r2SCAN gives a (001)-oriented MgBi₂O₆ surface (P4₂/mnm, #136) (19.6-Å-thick slab) a surface energy of 1.70 J/m2.

OFR2 gives the (101) surface of Ta3NbMn2 (P4/mmm) (11.7 Å film) (remark: doubtful: it includes the strain energy of another functional's geometry) a surface energy of 3.10 J/m2.

r2SCAN gives a (112̄0)-oriented Ti₂NbMoC₄ surface (R3̄m, #166) (4.6-Å-thick slab) a surface energy of 3.43 J/m2.

HSE06 predicts that the (110) surface of Ca2YAg (P4mm) (10.3 Å film) (remark: doubtful: it includes the strain energy of another functional's geometry) has a surface energy of 0.61 J/m2.

PBEsol gives the (100) surface of Na2MgSnSe4 (I-4) (10.3 Å film) a surface energy of 0.32 J/m2.

PET-MAD-S 1.6 (machine-learned potential) gives a (001)-oriented Ta₄Pd surface (Fmmm, #69) (11.1-Å-thick slab) a surface energy of 2.53 J/m2.

SevenNet-0 (machine-learned potential) predicts that a (001)-oriented HfCoSi surface (Pnma, #62) (10.5-Å-thick slab) has a surface energy of 2.29 J/m2.

WC predicts that a (110)-oriented MnP-type PtGe surface (Pnma, #62) (4.7-Å-thick slab) (remark: doubtful: it includes the strain energy of another functional's geometry) has a surface energy of 1.42 J/m2.

OFR2 predicts that a (112̄0)-oriented RuIr₂Si₂ surface (P3̄m1, #164) (11.9-Å-thick slab) (remark: doubtful: it includes the strain energy of another functional's geometry) has a surface energy of 2.31 J/m2.

PBEsol predicts that the (110) surface of IrCuAl2 (Cmme) (4.3 Å film) has a surface energy of 1.81 J/m2.

r2SCAN gives a (110)-oriented Sc₃Ni₂Ga surface (P4/mmm, #123) (6.7-Å-thick slab) a surface energy of 1.40 J/m2.

PBEsol predicts that a (110)-oriented Co₃Pt₂Al surface (P4/mmm, #123) (7.6-Å-thick slab) has a surface energy of 2.43 J/m2.

r2SCAN gives a (100)-oriented Sc₃Pt₂Al surface (Immm, #71) (3.5-Å-thick slab) a surface energy of 1.42 J/m2.

HSE12s predicts that a (110)-oriented RhAuCuZn surface (F4̄3m, #216) (6.4-Å-thick slab) (remark: doubtful: it includes the strain energy of another functional's geometry) has a surface energy of 1.42 J/m2.

BEEF-vdW gives a (100)-oriented In₃N₂P surface (Imm2, #44) (5.6-Å-thick slab) (remark: doubtful: it includes the strain energy of another functional's geometry) a surface energy of 0.94 J/m2.

r2SCAN gives the (101) surface of LaNbO4 (I41/a) (4.9 Å film) a surface energy of 0.92 J/m2.